Simulation summary

r2SCAN+rVV10 gives the Mössbauer signal from 155Gd nuclei in hexagonal Gd6NiTe2 (space group #189) an average Mössbauer isomer shift (IS) referenced to a source in a matrix of SmPd3 of 0.26 mm/s.
DFT (r2SCAN) predicts that the Mössbauer signal from 155Gd nuclei in triclinic Gd3Y13O24 (space group #1) has an average Mössbauer isomer shift (IS) referenced to a source in a matrix of SmPd3 of 0.48 mm/s.
DFT (r2SCAN) predicts that the Mössbauer signal from 155Gd nuclei in orthorhombic Gd3NSe3 (space group #62) has an average Mössbauer isomer shift (IS) referenced to a source in a matrix of SmPd3 of 0.51 mm/s.
DFT (r2SCAN) gives the Mössbauer signal from 155Gd nuclei in monoclinic Gd5Tc2O12 (space group #12) an average Mössbauer isomer shift (IS) referenced to a source in a matrix of SmPd3 of 0.52 mm/s.
DFT (r2SCAN) predicts that the Mössbauer signal from 155Gd nuclei in monoclinic Gd8Sn3O8 (space group #12) has an average Mössbauer isomer shift (IS) referenced to a source in a matrix of SmPd3 of 0.49 mm/s.
DFT (r2SCAN) predicts that the Mössbauer signal from 155Gd nuclei in orthorhombic GdCo3P2 (space group #59) has an average Mössbauer isomer shift (IS) referenced to a source in a matrix of SmPd3 of 0.49 mm/s.
DFT (r2SCAN) predicts that the 155Gd Mössbauer spectrum of Gd3Ni8Al (space group P63/mmc) has an average Mössbauer isomer shift (IS) referenced to a source in a matrix of SmPd3 of 0.10 mm/s.
DFT (r2SCAN) predicts that the Mössbauer signal from 155Gd nuclei in orthorhombic Gd3O4Cl (space group #63) has an average Mössbauer isomer shift (IS) referenced to a source in a matrix of SmPd3 of 0.50 mm/s.